crystal, symmetry, case, theory, remark, result
"uncovered, distorted (100) face of TaN in its cubic phase", -, "Si atom (bonded to 2 H and 2 N, and to N of the surface) of intact adsorbed SiH2(NHtBu)2, coverage 0.65 per nm²", RPBE ΔSCF on r2SCAN+rVV10 geometries, "not checked against measurements; the thin slab distorts; the surface is metastable, as it has a lower form; the slab is probably too thin, so it may be 0.4 eV off", "core-level Si 2p3/2 binding-energy shift (relative to Si bonded to 2 H and 2 N in gaseous SiH2(NHtBu)2, after adding the adsorbate-free surface's work function) -0.71 eV"
SiGe (F-43m) with Mg replacing 3.12% of the Si atoms (7.3×10²⁰ cm⁻³), -, "ordered alloy, periodic array of neutral dopants, at the undoped r2SCAN lattice, no spin-orbit coupling", TASK on r2SCAN geometries, not checked against measurements, Fermi level below the valence band edge (undoped host with as many holes in rigid bands) 0.501 eV; density of states at the Fermi level (undoped host with as many holes in rigid bands) 5e+21 per eV per cm³
otherwise clean AlN(10-10), -, "reaction AlCl3(g) + NH2* → NH(AlCl2)* + HCl(g) (exchange with a surface group; the two bonds swap partners) at a surface Al atom, a neighbouring N bears H, 1.23 nm² cell", rev-vdW-DF2//r2SCAN+rVV10, not checked against measurements, adsorption energy before reaction (negative if bound) -3.05 eV; reaction energy (from the separated reactants to the separated products) -1.68 eV
"Ca and Hf co-doped wurtzite AlN (16.7% and 16.7% of cation sites, respectively)", -, "(0001) film at +1% biaxial strain, one quasi-random Al32Ca8Hf8N48 cell, uniform polarization reversal through the layered hexagonal structure", DFT (LDA), the same calculation in r2SCAN+rVV10 missed its lab check; real films switch at far lower fields, intrinsic coercive field from the path's steepest slope (forward) 21.3 MV/cm; intrinsic coercive field from the path's steepest slope (backward) 21.4 MV/cm
tungsten carbide, No. 187, "WC-type structure, under a constant hydrostatic tension of 2 GPa, in shear on (0001) along [1-100], other stresses relaxed, stress and strain counted from the hydrostatic state", DFT-PBEsol, not checked against measurements, ideal shear strength (first peak of the true stress) 36.2 GPa; engineering shear strain at the peak stress 15.6 %
H abstraction from CH3CH2I* forming CH2CH2I* and H* on Rh(111) functionalized with 1.9 acac per nm², -, "1.57 nm² cell, acac: acetylacetonate", rev-vdW-DF2, this method missed its lab check on clean surfaces' barriers; the clean surface's cell may differ in width, "energy of the transition state less that on the clean surface, both relative to the gas 0.91 eV"
indium gallium zinc oxide, No. 160, "substitutional Y on the Ga site (Y(Ga)), ordered model, neutral", r2SCAN + T-matrix, "not checked against measurements; the real, disordered material conducts heat much less well", "lowest resonant phonon-scattering frequency (sharp or broad, from the scattering phase shifts) 2.5 THz"
third intermediate in the aqueous cleavage of the Si-N bond of SiF2-NH in the ring SiF2NH(SiH2NH)3 (a cluster model of silicon nitride) by OH⁻, -, "3 further explicit waters, etchant at 1 mol/L, associative path; at this point: adduct", ωB97M-V/SMD//B3LYP-D4, -, Si-N Wiberg bond order (bond to the leaving group) 0.54; intrinsic atomic orbital charge on the central Si 1.88 e; intrinsic atomic orbital charge on the leaving N -1.01 e; Si-O Wiberg bond order (new bond) 0.74
Sc(MeCp) adsorbed on Sc/Si-terminated ScSi(010) (axes c < a < b), -, -, rev-vdW-DF2, this method missed its lab check, "formation energy (against Sc(s), CH4(g) and H2(g)) 4.98 eV"
gas-phase dissociative electron attachment e⁻ + WOCl4(NCMe) → WOCl3(NCMe)⁻ (rearranged) + Cl, -, NCMe: acetonitrile, PBE0-D3(BJ)//ωB97X-D3(BJ), not checked against measurements, thermochemical threshold energy at 0 K -0.09 eV
a-InGaZnO (In:Ga:Zn = 10:1:1), -, "Zn atom (bonded to 4 O; 3.60 Å from the defect) at an O vacancy holding one H (charge -1; as H on metal; the missing O was bonded to 4 In; nearest metals In at 2.0 Å, In at 2.5 Å, In at 2.5 Å, Ga at 2.7 Å and In at 3.2 Å)", DFT-r2SCAN, "such values missed their lab check; a learned potential made the glass; it may ionize in a larger cell; metals trap two of the electrons, and in HSE06 such forms are almost never as stable as charge +1; includes a lasting rearrangement of the glass", quadrupole coupling C_Q of ⁶⁷Zn -15.8 MHz; field-gradient asymmetry η 0.09
CH3F adsorbed on RuAl(110) exposing both Al and Ru atoms, -, -, rev-vdW-DF2, this method missed its lab check, "adsorption energy (negative if bound) -0.27 eV; formation energy (against CH4(g), HF(g) and H2(g)) 0.84 eV"
"NbCl5/NH-terminated TiN(111), NH filling the next N layer", -, "coverage 1.08 per nm², intact", r2SCAN+rVV10, an idealized termination, "shortest hydrogen bond (N-H···Cl, from the surface's H to the acceptor) 2.54 Å; largest change in Nb-Cl bond length on adsorption 0.112 Å"
diamond cubic silicon, No. 227, "substitutional S atom paired with the vacancy (S(Si)–V(Si)), in its lowest form at each charge", DFT-HSE06, -, "lowest principal value of the elastic dipole (positive if it expands the crystal) (charge +1, Fermi level at the valence band top) -24.0 eV; middle principal value of the elastic dipole (positive if it expands the crystal) (charge +1, Fermi level at the valence band top) -7.0 eV; highest principal value of the elastic dipole (positive if it expands the crystal) (charge +1, Fermi level at the valence band top) 2.4 eV"
a-InGaZnO (In:Ga:Zn = 1:2:1), -, "Zn atom (bonded to 4 O; 3.45 Å from the defect) at an O vacancy (charge 0; the missing O was bonded to 2 Ga and 1 Zn; nearest metals Ga at 1.6 Å, Ga at 1.9 Å, Zn at 2.6 Å, Ga at 3.0 Å and Ga at 3.1 Å)", DFT-r2SCAN, not checked against measurements; a learned potential made the glass; with the core hole its sign may differ, initial-state Zn 1s binding-energy shift (relative to its element's mean in the defect-free film) 0.05 eV; initial-state Zn 1s binding-energy shift (relative to the same atom without the defect) 0.09 eV
monoclinic zirconia, No. 14, "substitutional Fe on the Zr site (Fe(Zr)), net spin 5 μB at charge -1 and 4 μB at charge -2", DFT-HSE06, such values missed their lab check, "relaxation energy (charge -1, from the geometry of charge -2) 0.94 eV; Huang Rhys factor (charge -1, from the geometry of charge -2) 16; effective phonon energy (charge -1, along the -1/-2 configuration coordinate) 51 meV; relaxation energy (charge -2, from the geometry of charge -1) 0.93 eV; Huang Rhys factor (charge -2, from the geometry of charge -1) 17; effective phonon energy (charge -2, along the -1/-2 configuration coordinate) 49 meV"
a-InGaZnO (In:Ga:Zn = 1:1:2), -, "In atom (bonded to 5 O; to 4 O without the defect; 3.84 Å from the defect) at interstitial H (charge -1; as a hydroxyl; nearest metals Zn at 2.5 Å, Zn at 2.5 Å, Zn at 2.7 Å, Ga at 2.8 Å and In at 3.1 Å)", LAK on r2SCAN geometries, "such values missed their lab check, which had only other elements; a learned potential made the glass; it may ionize in a larger cell; metals trap two of the electrons, and in HSE06 such forms are almost never as stable as charge +1; includes a lasting rearrangement of the glass", quadrupole coupling C_Q of ¹¹⁵In -380 MHz
V_O near the HfO2/Ge(001) interface, -, "0.2 Å into the amorphous HfO2 from interface 2, the lower (001) face of Ge against HfO2, at a site bonded to 2 Ge + 1 Hf", HISS, one site in one model; one charge is only metastable; includes a wider rearrangement of the stack; the carrier is trapped on other atoms nearby; the same calculation in HSE06 missed its lab check, transition level above valence band of Ge (+1/0) -0.87 eV
gas-phase abstraction Rh(MeCp)(chd) + CH3 → Rh(cyclo[C(CH2)CHCHCHCH])(chd) + CH4, -, "chd: 1,3-cyclohexadiene", PW6B95-D3(BJ)//ωB97X-D3(BJ), the same calculation in ωB97M-V missed its lab check on transition metals' reaction enthalpies, reaction enthalpy at 298 K -66.1 kJ/mol
elementary step Ir(CH2CHCH2)3* → Ir(CH2CHCH2)2* + CH2CHCH2* on Ir(111) in the presence of 1.9 preadsorbed CH2CHCH2 per nm², -, 1.61 nm² cell, harmonic transition-state theory on optB88-vdW//rev-vdW-DF2, "the same calculation in rev-vdW-DF2 missed its lab check on clean surfaces' barriers; may be too fast, as any rise to the separated fragments isn't counted", log10 of the forward rate constant in s⁻¹ (200 °C) 7.2; log10 of the forward rate constant in s⁻¹ (300 °C) 8.4; log10 of the forward rate constant in s⁻¹ (400 °C) 9.2
SiH3Cl adsorbed on Si-terminated tetragonal MoSi2(112) precovered with 2.4 (CH3)3CN per nm², -, 1.65 nm² cell, RPBE//rev-vdW-DF2, the same calculation in rev-vdW-DF2 missed its lab check on clean surfaces; the clean surface's cell may differ in width, change in adsorption energy from the clean surface (positive if weaker) 0.05 eV
densified amorphous SiO2, -, "reaction Si-O + NH3 → Si-NH2 + H-O of one molecule with one Si-O bond, at one 1.62 Å bond picked as typical, with the attacked Si bonded to 4 O, and the leaving O to 2 Si at an angle of 137° to the bond", r2SCAN+rVV10, the glass is a bond-switching model; other bonds change too; the attacked bond doesn't fully break, zero-point correction to the reaction energy (from the free gas and the empty glass) 0.14 eV
GaAl7N8, Cm, "Ir on Ga's site, an ordered alloy, in the growth that favours it most, with chemical potentials relative to the elements of -0.98 eV for Ir and -0.27 eV for Ga", r2SCAN with HSE06 band edges, not checked against measurements, formation energy with Fermi level at valence band top (charge +2) 2.58 eV; formation energy with Fermi level at valence band top (charge +1) 4.22 eV; formation energy with Fermi level at valence band top (charge 0) 6.59 eV; formation energy with Fermi level at valence band top (charge -1) 9.79 eV; formation energy with Fermi level at valence band top (charge -2) 14.06 eV; formation energy with Fermi level in mid gap 6.59 eV
"intermediate in the aqueous cleavage of the Si-C bond of Si(OH)3-CH2F (a cluster model of a low-k film, as made or after a plasma) by HF2⁻", -, "3 further explicit waters, etchant at 1 mol/L, associative path; at this point: adduct", B3LYP-D4/C-PCM, -, Si-C distance (bond to the leaving group) 1.907 Å; Si-F distance (new bond) 1.773 Å; angle between the new bond and the bond to the leaving group 85 degrees
"NH2/NH-terminated β-Si3N4(0001) (6.0 NH2 nm⁻², 6.0 NH nm⁻²)", -, "band of the symmetric N-H stretch of hydrogen-bonded NH2 bonded to Si (one mode per cell) at the reacting site after the step Ru(chd)(CO)3 → Ru(chd)(CO)2* + CO (chd = 1,3-cyclohexadiene), 1.5 nm² cell", r2SCAN+rVV10, the product may have lower forms, mean length of the stretching bonds 1.008 Å; Cartesian force constant between the bond's two atoms (along the bond) 42.9 eV/Å²; hydrogen-bond length from H to N or O 2.20 Å
B diffusion along the Σ3 (110) twist grain boundary in bcc Mo, -, -, DFT-r2SCAN, this method missed its lab check, migration barrier of the interstitial B (along [1-12]) 1.68 eV; migration barrier of the interstitial B (along [1-1-1]) 1.93 eV
reaction Ni(Me-amd)2(g) + SiH4(g) → Ni(s) + [CH3][N]1[SiH]2[N]([CH3])[C]12[CH3](g) + C2H6(g) + 2 CH2NH(g), -, "Me-amd: N,N'-dimethylacetamidinate", ωB97M-V with measured sublimation enthalpies, this method missed its lab check, reaction enthalpy at 298 K 0.12 eV
ruthenium monosilicide, No. 221, "one I atom captured by the Si monovacancy, I next to 8 Ru and 6 Si", DFT-r2SCAN, "rough, from a coarse k-mesh", relaxation volume 13.9 Å³
cobalt, No. 194, "under a constant hydrostatic pressure of 4 GPa, in tension along [0001], other stresses relaxed, stress and strain counted from the hydrostatic state", DFT-PBEsol, -, true tensile stress (at 1% tensile strain) 4.28 GPa; true tensile stress (at 2.5% tensile strain) 10.2 GPa; true tensile stress (at 5% tensile strain) 18.8 GPa; true tensile stress (at 7.5% tensile strain) 25.7 GPa; true tensile stress (at 10% tensile strain) 31.5 GPa
zinc-blende gallium arsenide, No. 216, "interstitial Ti (Ti(i)), charge +1, spin 3/2, about Td symmetry, nucleus: Ga with 4 As at 2.39 to 2.53 Å and 1 Ti at 2.63 Å, 2.63 Å from the atom with the most spin, mean of 4 alike", DFT-HSE06, -, net spin on the atom (in its Voronoi cell) 0.052 electrons; net p spin on the atom (in its PAW sphere) 0.009 electrons; net d spin on the atom (in its PAW sphere) 0.027 electrons
the first intermediate in the aqueous cleavage of the Si-Ge bond of SiH2(GeH3)-GeH3 (a cluster model of SiGe) by F⁻, -, "1 further explicit water, etchant at 1 mol/L, associative path; at this point: adduct", B3LYP-D4/C-PCM, -, Si-Ge distance (bond to the leaving group) 2.395 Å; Si-F distance (new bond) 1.825 Å; angle between the new bond and the bond to the leaving group 92 degrees
amorphous Ga-Zn oxide (Ga:Zn = 1:1), -, "O atom (bonded to 2 Ga and 2 Zn at 1.92 to 2.08 Å), defect-free, quenched sample 3", LAK on r2SCAN geometries, such values missed their lab check; a learned potential made the glass, quadrupole coupling C_Q of ¹⁷O 2.85 MHz